Simulation summary

Formula	Space group	System	Theory	Remark	Result
Cu2MnGeS2Te2	C2	-	HSE06 hybrid DFT	-	max. atomic spin moment ms 4.455 Bohr magnetons
RuGaF6	R-3	-	r2SCAN meta-GGA	doubtful: two programs disagree under PBEsol	average nearest-neighbor distance 1.906 angstrom
Hg2MgSTe2	I-4m2	-	DFT (PBEsol)	-	calculated smallest direct gap 0.182 eV
NpH2 (neptunium dihydride)	Fm-3m	biaxial ε∥ = +1.6%, (001) plane	HSE06 hybrid DFT	not the ground state	net magnetic moment μ 1.2 Bohr magnetons per atom